{"formula": "amorphous In-Ga-Zn oxide (In:Ga:Zn = 2:1:1)", "case": "O atom (neighbours Ga at 1.92 Å (which has 4 O), In at 2.11 Å (5 O), In at 2.17 Å (5 O), In at 2.27 Å (6 O)), defect-free, quenched sample 5", "xc": "DFT (r2SCAN)", "remark": "not checked against measurements; a learned potential made the glass", "initial-state O 1s binding-energy shift (relative to its element's mean in the defect-free film) [eV]": 0.62}
{"formula": "a-InGaZnO4 (cooling rate 270 K/ps)", "case": "O atom (bonded to 3 In and 1 Zn; 3.53 Å from the defect) at interstitial H (charge +1; as a hydroxyl; nearest metals In at 2.5 Å, Zn at 2.5 Å, Zn at 2.7 Å, Zn at 2.7 Å and In at 2.7 Å)", "xc": "DFT (r2SCAN)", "remark": "not checked against measurements; a learned potential made the glass; without the cell's charged background, about 0.2 eV higher per unit of positive charge; with the core hole its sign may differ", "initial-state O 1s binding-energy shift (relative to its element's mean in the defect-free film) [eV]": 0.62, "initial-state O 1s binding-energy shift (relative to the same atom without the defect) [eV]": 0.19}
{"formula": "amorphous mixed oxide of indium, gallium and zinc in the atomic proportions 1:4:1", "case": "O atom (bonded to 3 Ga; 3.53 Å from the defect) at interstitial H (charge +1; as a hydroxyl; nearest metals Ga at 2.4 Å, Ga at 2.6 Å, In at 2.6 Å, Ga at 2.8 Å and Ga at 2.9 Å)", "xc": "DFT (r2SCAN)", "remark": "not checked against measurements; a learned potential made the glass; includes a lasting rearrangement of the glass; without the cell's charged background, about 0.2 eV higher per unit of positive charge; with the core hole its sign may differ", "initial-state O 1s binding-energy shift (relative to its element's mean in the defect-free film) [eV]": 0.85, "initial-state O 1s binding-energy shift (relative to the same atom without the defect) [eV]": 0.34}
{"formula": "amorphous In-Ga-Zn oxide (In:Ga:Zn = 4:2:3)", "case": "O atom (bonded to 2 In and 2 Ga; to 2 In and 1 Ga without the defect; 3.41 Å from the defect) at an O vacancy (charge 0; the missing O was bonded to 1 In, 1 Ga and 1 Zn; nearest metals Ga at 1.5 Å, In at 1.7 Å, Zn at 2.3 Å, In at 3.2 Å and Zn at 3.4 Å)", "xc": "DFT (r2SCAN)", "remark": "not checked against measurements; a learned potential made the glass; with the core hole its sign may differ", "initial-state O 1s binding-energy shift (relative to its element's mean in the defect-free film) [eV]": -0.03, "initial-state O 1s binding-energy shift (relative to the same atom without the defect) [eV]": -0.08}
{"formula": "amorphous InZnO_x (In/Zn = 2/1)", "case": "O atom (bonded to 4 In; 3.19 Å from the defect) at an O vacancy holding one H (charge -1; as H on metal; the missing O was bonded to 3 In; nearest metals In at 1.5 Å, In at 2.1 Å, In at 2.4 Å, Zn at 2.4 Å and In at 3.6 Å)", "xc": "DFT (r2SCAN)", "remark": "not checked against measurements; a learned potential made the glass; it may ionize in a larger cell; metals trap two of the electrons, and in HSE06 such forms are almost never as stable as charge +1; includes a lasting rearrangement of the glass; without the cell's charged background, about 0.2 eV higher per unit of positive charge; with the core hole its sign may differ", "initial-state O 1s binding-energy shift (relative to its element's mean in the defect-free film) [eV]": 0.82, "initial-state O 1s binding-energy shift (relative to the same atom without the defect) [eV]": 0.09}
{"formula": "amorphous In-Ga oxide (In:Ga = 1:1)", "case": "O atom (bonded to 2 In and 1 Ga; 2.93 Å from the defect) at an O vacancy holding one H (charge -1; as H on metal; the missing O was bonded to 1 In and 2 Ga; nearest metals Ga at 1.9 Å, Ga at 2.0 Å, In at 2.2 Å, In at 3.1 Å and Ga at 3.2 Å)", "xc": "DFT (r2SCAN)", "remark": "not checked against measurements; a learned potential made the glass; it may ionize in a larger cell; metals trap two of the electrons, and in HSE06 such forms are almost never as stable as charge +1; without the cell's charged background, about 0.2 eV higher per unit of positive charge; with the core hole its sign may differ", "initial-state O 1s binding-energy shift (relative to its element's mean in the defect-free film) [eV]": -0.34, "initial-state O 1s binding-energy shift (relative to the same atom without the defect) [eV]": 0.10}
{"formula": "amorphous mixed oxide of indium, gallium and zinc in the atomic proportions 1:1:4", "case": "O atom (bonded to 2 Ga and 1 Zn; 2.48 Å from the defect) at interstitial H (charge -1; as H on metal; nearest metals Ga at 1.5 Å, Ga at 2.3 Å, Zn at 2.5 Å, Zn at 3.0 Å and Ga at 3.1 Å)", "xc": "DFT (r2SCAN)", "remark": "not checked against measurements; a learned potential made the glass; usually not the lowest form at this charge; without the cell's charged background, about 0.2 eV higher per unit of positive charge; with the core hole its sign may differ", "initial-state O 1s binding-energy shift (relative to its element's mean in the defect-free film) [eV]": -0.09, "initial-state O 1s binding-energy shift (relative to the same atom without the defect) [eV]": -0.10}
{"formula": "amorphous mixed oxide of indium, gallium and zinc in the atomic proportions 1:1:2", "case": "O atom (bonded to 1 In, 1 Ga and 1 Zn; 1.75 Å from the defect) at interstitial H (charge +1; as a hydroxyl; nearest metals Zn at 2.6 Å, In at 2.6 Å, In at 2.8 Å, Zn at 2.8 Å and Ga at 3.0 Å)", "xc": "DFT (r2SCAN)", "remark": "not checked against measurements; a learned potential made the glass; without the cell's charged background, about 0.2 eV higher per unit of positive charge; with the core hole its sign may differ", "initial-state O 1s binding-energy shift (relative to its element's mean in the defect-free film) [eV]": 0.20, "initial-state O 1s binding-energy shift (relative to the same atom without the defect) [eV]": 0.51}
{"formula": "amorphous mixed oxide of indium, gallium and zinc in the atomic proportions 2:1:2", "case": "O atom (bonded to 2 In and 2 Zn; 3.59 Å from the defect) at an O vacancy holding two H (charge +2; as one H on metal and a hydroxyl; the missing O was bonded to 3 In and 1 Ga; nearest metals Ga at 1.8 Å, In at 2.3 Å, In at 2.5 Å, In at 2.5 Å and Ga at 3.6 Å)", "xc": "DFT (r2SCAN)", "remark": "not checked against measurements; a learned potential made the glass; without the cell's charged background, about 0.2 eV higher per unit of positive charge; with the core hole its sign may differ", "initial-state O 1s binding-energy shift (relative to its element's mean in the defect-free film) [eV]": 0.32, "initial-state O 1s binding-energy shift (relative to the same atom without the defect) [eV]": 0.18}
{"formula": "amorphous mixed oxide of indium, gallium and zinc in the atomic proportions 1:3:2", "case": "O atom (bonded to 1 Ga and 2 Zn; 1.61 Å from the defect) at interstitial H (charge -1; as a hydroxyl; nearest metals Ga at 2.4 Å, Zn at 2.5 Å, Zn at 2.5 Å, Zn at 2.7 Å and Ga at 2.7 Å)", "xc": "DFT (r2SCAN)", "remark": "not checked against measurements; a learned potential made the glass; metals trap two of the electrons, and in HSE06 such forms are almost never as stable as charge +1; includes a lasting rearrangement of the glass; without the cell's charged background, about 0.2 eV higher per unit of positive charge; with the core hole its sign may differ", "initial-state O 1s binding-energy shift (relative to its element's mean in the defect-free film) [eV]": -0.17, "initial-state O 1s binding-energy shift (relative to the same atom without the defect) [eV]": 0.21}
{"formula": "amorphous Ga-Zn oxide (Ga:Zn = 1:5)", "case": "O atom (bonded to 4 Zn; 2.74 Å from the defect) at interstitial H (charge +1; as a hydroxyl; nearest metals Zn at 2.4 Å, Zn at 2.4 Å, Zn at 2.6 Å, Zn at 2.8 Å and Zn at 2.8 Å)", "xc": "DFT (r2SCAN)", "remark": "not checked against measurements; a learned potential made the glass; includes a lasting rearrangement of the glass; without the cell's charged background, about 0.2 eV higher per unit of positive charge; with the core hole its sign may differ", "initial-state O 1s binding-energy shift (relative to its element's mean in the defect-free film) [eV]": 0.03, "initial-state O 1s binding-energy shift (relative to the same atom without the defect) [eV]": -0.03}
{"formula": "amorphous mixed oxide of indium, gallium and zinc in the atomic proportions 5:1:3", "case": "O atom (bonded to 2 In and 1 Zn; to 3 In and 1 Zn without the defect; 1.63 Å from the defect) at interstitial H (charge +1; as a hydroxyl; nearest metals Zn at 2.3 Å, In at 2.6 Å, In at 2.7 Å, In at 2.8 Å and In at 2.9 Å)", "xc": "DFT (r2SCAN)", "remark": "not checked against measurements; a learned potential made the glass; without the cell's charged background, about 0.2 eV higher per unit of positive charge; with the core hole its sign may differ", "initial-state O 1s binding-energy shift (relative to its element's mean in the defect-free film) [eV]": -0.41, "initial-state O 1s binding-energy shift (relative to the same atom without the defect) [eV]": -0.04}
{"formula": "amorphous GaZnO_x (Ga/Zn = 2/1)", "case": "O atom (neighbours Ga at 1.86 Å (which has 4 O), Ga at 1.95 Å (5 O), Ga at 1.99 Å (3 O); 2.07 Å from the defect) at an O vacancy holding two H (charge 0; as two H on metals; the missing O was bonded to 3 Ga; nearest metals Ga at 1.6 Å, Ga at 2.2 Å, Ga at 3.1 Å, Zn at 3.2 Å and Ga at 3.3 Å)", "xc": "DFT (r2SCAN)", "remark": "not checked against measurements; a learned potential made the glass; with the core hole its sign may differ", "initial-state O 1s binding-energy shift (relative to its element's mean in the defect-free film) [eV]": 0.57, "initial-state O 1s binding-energy shift (relative to the same atom without the defect) [eV]": 0.70}
{"formula": "amorphous InZnO_x (In/Zn = 1/2)", "case": "O atom (bonded to 1 In and 3 Zn; 3.44 Å from the defect) at an O vacancy (charge +2; the missing O was bonded to 4 In; nearest metals In at 2.1 Å, In at 2.2 Å, In at 2.4 Å, In at 2.8 Å and Zn at 3.0 Å)", "xc": "DFT (r2SCAN)", "remark": "not checked against measurements; a learned potential made the glass; includes a lasting rearrangement of the glass; without the cell's charged background, about 0.2 eV higher per unit of positive charge; with the core hole its sign may differ", "initial-state O 1s binding-energy shift (relative to its element's mean in the defect-free film) [eV]": -0.27, "initial-state O 1s binding-energy shift (relative to the same atom without the defect) [eV]": 0.06}
{"formula": "amorphous InZnO_x (In/Zn = 1/3)", "case": "O atom (bonded to 4 Zn; to 3 Zn without the defect; 3.12 Å from the defect) at interstitial H (charge +1; as a hydroxyl; nearest metals Zn at 2.3 Å, In at 2.5 Å, Zn at 2.7 Å, Zn at 2.7 Å and Zn at 2.8 Å)", "xc": "DFT (r2SCAN)", "remark": "not checked against measurements; a learned potential made the glass; includes a lasting rearrangement of the glass; without the cell's charged background, about 0.2 eV higher per unit of positive charge; with the core hole its sign may differ", "initial-state O 1s binding-energy shift (relative to its element's mean in the defect-free film) [eV]": 0.13, "initial-state O 1s binding-energy shift (relative to the same atom without the defect) [eV]": 0.22}
{"formula": "amorphous form of In2O3", "case": "O atom (bonded to 4 In; 2.45 Å from the defect) at interstitial H (charge -1; as H on metal; nearest metals In at 1.9 Å, In at 2.0 Å, In at 2.8 Å, In at 2.8 Å and In at 3.3 Å)", "xc": "DFT (r2SCAN)", "remark": "not checked against measurements; a learned potential made the glass; usually not the lowest form at this charge; without the cell's charged background, about 0.2 eV higher per unit of positive charge; with the core hole its sign may differ", "initial-state O 1s binding-energy shift (relative to its element's mean in the defect-free film) [eV]": -0.17, "initial-state O 1s binding-energy shift (relative to the same atom without the defect) [eV]": -0.13}
{"formula": "amorphous GaZnO_x (Ga/Zn = 1/1)", "case": "O atom (bonded to 1 Ga and 2 Zn; 2.64 Å from the defect) at an O vacancy (charge 0; the missing O was bonded to 2 Ga and 1 Zn; nearest metals Ga at 1.4 Å, Zn at 1.8 Å, Ga at 2.1 Å, Ga at 3.3 Å and Zn at 3.3 Å)", "xc": "DFT (r2SCAN)", "remark": "not checked against measurements; a learned potential made the glass; with the core hole its sign may differ", "initial-state O 1s binding-energy shift (relative to its element's mean in the defect-free film) [eV]": -0.24, "initial-state O 1s binding-energy shift (relative to the same atom without the defect) [eV]": 0.04}
{"formula": "amorphous mixed oxide of indium, gallium and zinc in the atomic proportions 5:1:6", "case": "O atom (bonded to 1 In and 3 Zn; 3.02 Å from the defect) at an O vacancy (charge 0; the missing O was bonded to 1 In, 1 Ga and 2 Zn; nearest metals Ga at 1.5 Å, In at 2.0 Å, Zn at 2.1 Å, Zn at 2.8 Å and Zn at 2.9 Å)", "xc": "DFT (r2SCAN)", "remark": "not checked against measurements; a learned potential made the glass; with the core hole its sign may differ", "initial-state O 1s binding-energy shift (relative to its element's mean in the defect-free film) [eV]": -0.06, "initial-state O 1s binding-energy shift (relative to the same atom without the defect) [eV]": -0.05}
{"formula": "amorphous mixed oxide of indium, gallium and zinc in the atomic proportions 1:3:6", "case": "O atom (neighbours Zn at 1.93 Å (which has 4 O), Zn at 2.02 Å (5 O), Zn at 2.05 Å (4 O), In at 2.12 Å (5 O)), pristine, quenched model 3", "xc": "DFT (r2SCAN)", "remark": "not checked against measurements; a learned potential made the glass", "initial-state O 1s binding-energy shift (relative to its element's mean in the defect-free film) [eV]": -0.68}
{"formula": "amorphous mixed oxide of indium, gallium and zinc in the atomic proportions 10:1:1", "case": "O atom (neighbours Zn at 1.97 Å (which has 4 O), In at 2.09 Å (5 O), In at 2.20 Å (6 O), In at 2.20 Å (6 O)), pristine, quenched model 2", "xc": "DFT (r2SCAN)", "remark": "not checked against measurements; a learned potential made the glass", "initial-state O 1s binding-energy shift (relative to its element's mean in the defect-free film) [eV]": 0.57}
{"formula": "amorphous mixed oxide of indium, gallium and zinc in the atomic proportions 4:1:1", "case": "O atom (bonded to 2 In, 1 Ga and 1 Zn; 2.94 Å from the defect) at an O vacancy (charge 0; the missing O was bonded to 2 In, 1 Ga and 1 Zn; nearest metals Ga at 1.3 Å, In at 2.0 Å, In at 2.4 Å, Zn at 2.5 Å and In at 3.5 Å)", "xc": "DFT (r2SCAN)", "remark": "not checked against measurements; a learned potential made the glass; with the core hole its sign may differ", "initial-state O 1s binding-energy shift (relative to its element's mean in the defect-free film) [eV]": 0.88, "initial-state O 1s binding-energy shift (relative to the same atom without the defect) [eV]": 0.01}
{"formula": "amorphous form of Ga2O3", "case": "O atom (bonded to 3 Ga; 3.06 Å from the defect) at an O vacancy (charge 0; the missing O was bonded to 3 Ga; nearest metals Ga at 1.1 Å, Ga at 1.7 Å, Ga at 2.6 Å, Ga at 3.1 Å and Ga at 3.5 Å)", "xc": "DFT (r2SCAN)", "remark": "not checked against measurements; a learned potential made the glass; with the core hole its sign may differ", "initial-state O 1s binding-energy shift (relative to its element's mean in the defect-free film) [eV]": 0.27, "initial-state O 1s binding-energy shift (relative to the same atom without the defect) [eV]": 0.14}
{"formula": "amorphous InGaO_x (In/Ga = 1/5)", "case": "O atom (bonded to 1 In and 2 Ga; 2.48 Å from the defect) at interstitial H (charge -1; as H on metal; nearest metals Ga at 1.7 Å, In at 2.3 Å, Ga at 2.5 Å, In at 2.8 Å and In at 3.1 Å)", "xc": "DFT (r2SCAN)", "remark": "not checked against measurements; a learned potential made the glass; usually not the lowest form at this charge; without the cell's charged background, about 0.2 eV higher per unit of positive charge; with the core hole its sign may differ", "initial-state O 1s binding-energy shift (relative to its element's mean in the defect-free film) [eV]": -0.23, "initial-state O 1s binding-energy shift (relative to the same atom without the defect) [eV]": -0.21}
{"formula": "amorphous InGaO_x (In/Ga = 1/2)", "case": "O atom (bonded to 1 In and 2 Ga; 3.91 Å from the defect) at interstitial H (charge -1; as H on metal; nearest metals Ga at 1.5 Å, Ga at 2.2 Å, Ga at 2.8 Å, Ga at 3.1 Å and Ga at 3.7 Å)", "xc": "DFT (r2SCAN)", "remark": "not checked against measurements; a learned potential made the glass; usually not the lowest form at this charge; includes a lasting rearrangement of the glass; without the cell's charged background, about 0.2 eV higher per unit of positive charge; with the core hole its sign may differ", "initial-state O 1s binding-energy shift (relative to its element's mean in the defect-free film) [eV]": -0.15, "initial-state O 1s binding-energy shift (relative to the same atom without the defect) [eV]": -0.35}
{"formula": "amorphous In-Ga-Zn oxide (In:Ga:Zn = 3:2:1)", "case": "O atom (bonded to 1 In, 1 Ga and 1 Zn; 2.91 Å from the defect) at an O vacancy (charge +2; the missing O was bonded to 2 In and 1 Zn; nearest metals In at 2.3 Å, In at 2.6 Å, Zn at 2.8 Å, Ga at 2.9 Å and Ga at 3.4 Å)", "xc": "DFT (r2SCAN)", "remark": "not checked against measurements; a learned potential made the glass; without the cell's charged background, about 0.2 eV higher per unit of positive charge; with the core hole its sign may differ", "initial-state O 1s binding-energy shift (relative to its element's mean in the defect-free film) [eV]": -0.19, "initial-state O 1s binding-energy shift (relative to the same atom without the defect) [eV]": 0.54}
{"formula": "amorphous mixed oxide of indium, gallium and zinc in the atomic proportions 2:3:1", "case": "O atom (bonded to 1 In, 1 Ga and 1 Zn; to 1 In, 2 Ga and 1 Zn without the defect; 1.95 Å from the defect) at an O vacancy (charge +2; the missing O was bonded to 2 Ga and 1 Zn; nearest metals Zn at 1.6 Å, Ga at 2.4 Å, Ga at 2.7 Å, Zn at 3.5 Å and Ga at 3.5 Å)", "xc": "DFT (r2SCAN)", "remark": "not checked against measurements; a learned potential made the glass; without the cell's charged background, about 0.2 eV higher per unit of positive charge; with the core hole its sign may differ", "initial-state O 1s binding-energy shift (relative to its element's mean in the defect-free film) [eV]": -0.63, "initial-state O 1s binding-energy shift (relative to the same atom without the defect) [eV]": -0.45}
{"formula": "amorphous mixed oxide of indium, gallium and zinc in the atomic proportions 3:1:2", "case": "O atom (bonded to 4 In; 3.50 Å from the defect) at an O vacancy (charge +2; the missing O was bonded to 3 In; nearest metals In at 2.1 Å, In at 2.2 Å, In at 2.6 Å, In at 2.7 Å and Zn at 3.6 Å)", "xc": "DFT (r2SCAN)", "remark": "not checked against measurements; a learned potential made the glass; without the cell's charged background, about 0.2 eV higher per unit of positive charge; with the core hole its sign may differ", "initial-state O 1s binding-energy shift (relative to its element's mean in the defect-free film) [eV]": -0.01, "initial-state O 1s binding-energy shift (relative to the same atom without the defect) [eV]": -0.04}